Simulation summary

Q: What does PBEsol give for the (11-20) surface plane of trigonal Cd2SeTe (#156) (4.4 Å film)?
A: The electron affinity is 3.52 eV.